Simulation summary

crystal & space group & system & experiment & functional & remark & result \\
\hline
PtCuGaMg & No. 216 & - & - & DFT-PBEsol & - & average DOS within approximately ±0.2 eV of the Fermi level 0.299 states/eV per atom; mean carrier speed at the Fermi energy 10.65 10⁵ m/s; polycrystalline shear modulus in the Voigt-Reuss-Hill approximation 28.22 GPa; Young's modulus (Voigt–Reuss–Hill average) 79.12 GPa; C11 141.2 GPa; C12 130.7 GPa \\
UCoGa & No. 189 & biaxially strained by +2.4% in the (0001) plane, cell otherwise fixed & - & DFT (LDA) & - & average DOS within approximately ±0.2 eV of the Fermi level 1.620 states/eV per atom; electron spin polarization in an energy window around E$_{F}$ 52.21 %; maximum site-projected spin moment 1.047 μB \\
W$_{2}$MoRh & No. 166 & - & - & BEEF-vdW & - & average DOS within approximately ±0.2 eV of the Fermi level 1.130 states/eV per atom; mean carrier speed at the Fermi energy 3.807 10⁵ m/s \\
TiCr$_{2}$S$_{6}$ & No. 12 & - & - & hybrid DFT (HSE06) & - & average DOS within approximately ±0.2 eV of the Fermi level 0.307 states/eV per atom; electron spin polarization in an energy window around E$_{F}$ 37.10 %; maximum site-projected spin moment 2.812 μB \\
Y$_{2}$Ni$_{2}$Ga$_{3}$ & No. 12 & +3% shear, axes [010] and [001] & - & DFT (r2SCAN) & - & average DOS within approximately ±0.2 eV of the Fermi level 0.676 states/eV per atom; strain energy per atom 3.625 meV/atom; shear stress σ$_{s}$ 2.238 GPa \\
Ta$_{3}$W$_{2}$Mo$_{4}$ & No. 164 & - & - & hybrid DFT (HSE06) & doubtful & average DOS within approximately ±0.2 eV of the Fermi level 0.350 states/eV per atom \\
Hf2NbSe3Te3 & P3m1 & - & - & DFT (LDA) & - & average DOS within approximately ±0.2 eV of the Fermi level 0.437 states/eV per atom \\
FePt & Pm-3m & - & FePt (chemically ordered): ordered moment 2.8 μB (for Fe, neutron diffraction) & SCAN+rVV10 & not the ground state & average DOS within approximately ±0.2 eV of the Fermi level 1.022 states/eV per atom; mean carrier speed at the Fermi energy 3.869 10⁵ m/s; electron spin polarization in an energy window around E$_{F}$ -73.06 %; maximum site-projected spin moment 3.229 μB; ΔE relative to P4/mmm 193.5 meV/atom \\
Mo$_{5}$Al$_{2}$C$_{2}$N & No. 166 & - & - & OFR2 & - & average DOS within approximately ±0.2 eV of the Fermi level 0.836 states/eV per atom \\
Ni$_{3}$Si & No. 221 & biaxially strained by +2% in the (110) plane, cell otherwise fixed & - & hybrid DFT (HSE06) & - & average DOS within approximately ±0.2 eV of the Fermi level 0.343 states/eV per atom; mean carrier speed at the Fermi energy 1.872 10⁵ m/s; strain energy per atom 13.49 meV/atom; average in-plane normal stress (+ tensile, − compressive) 9.843 GPa \\
NiAg$_{2}$Al$_{3}$ & No. 156 & - & - & SCAN & - & average DOS within approximately ±0.2 eV of the Fermi level 0.375 states/eV per atom \\
CoNi4 & I4/mmm & - & - & DFT-PBEsol & - & average DOS within approximately ±0.2 eV of the Fermi level 1.327 states/eV per atom; electron spin polarization in an energy window around E$_{F}$ -75.73 %; maximum site-projected spin moment 1.664 μB; element-resolved orbital moment for the most magnetic element 0.077 μB \\
rock-salt HgSe & - & pressure: 6 GPa & - & optB88-vdW & - & average DOS within approximately ±0.2 eV of the Fermi level 0.509 states/eV per atom; mean carrier speed at the Fermi energy 6.995 10⁵ m/s \\
Ti7Co & Im-3m & - & - & HISS & - & average DOS within approximately ±0.2 eV of the Fermi level 1.334 states/eV per atom \\
Ni$_{2}$AlB$_{2}$ & No. 65 & - & - & DFT (r2SCAN) & - & average DOS within approximately ±0.2 eV of the Fermi level 0.225 states/eV per atom \\
Zn$_{3}$PbTe$_{4}$ & No. 221 & - & - & DFT (r2SCAN) & - & average DOS within approximately ±0.2 eV of the Fermi level 0.231 states/eV per atom \\
CaCoSb$_{2}$ & No. 129 & pressure: 8 GPa & - & DFT-PBEsol & - & average DOS within approximately ±0.2 eV of the Fermi level 0.546 states/eV per atom; electron spin polarization in an energy window around E$_{F}$ 11.49 %; maximum site-projected spin moment 0.507 μB; element-resolved orbital moment for the most magnetic element 0.035 μB \\
Ba$_{2}$CuO$_{2}$F$_{2}$ & No. 139 & pressure: 2 GPa & - & TM & - & average DOS within approximately ±0.2 eV of the Fermi level 0.106 states/eV per atom \\
ThFe2Si2 & I4/mmm & -3.6% uniaxial strain along [100] & - & DFT (r2SCAN) & - & average DOS within approximately ±0.2 eV of the Fermi level 0.616 states/eV per atom; strain energy per atom 13.85 meV/atom; axial stress under uniaxial loading (tensile positive) -7.797 GPa \\
Ce$_{2}$Pt$_{4}$ZnAl$_{3}$ & No. 115 & - & - & DFT (r2SCAN) & - & average DOS within approximately ±0.2 eV of the Fermi level 1.336 states/eV per atom; electron spin polarization in an energy window around E$_{F}$ 46.40 %; maximum site-projected spin moment 0.604 μB \\
Co$_{2}$Ga$_{2}$Ge & No. 164 & - & - & SCAN & - & average DOS within approximately ±0.2 eV of the Fermi level 0.638 states/eV per atom \\
Li$_{8}$Si & No. 139 & - & - & MS-B86bl & doubtful: the k-mesh, or the interpolation on it, may be too coarse & average DOS within approximately ±0.2 eV of the Fermi level 0.300 states/eV per atom \\
GeTe & No. 139 & - & - & SCAN+rVV10 & - & average DOS within approximately ±0.2 eV of the Fermi level 0.301 states/eV per atom; mean carrier speed at the Fermi energy 8.168 10⁵ m/s \\
ordered RhIn$_{0.2}$Al$_{0.8}$ & No. 123 & - & - & hybrid DFT (HSE06) & - & average DOS within approximately ±0.2 eV of the Fermi level 0.217 states/eV per atom \\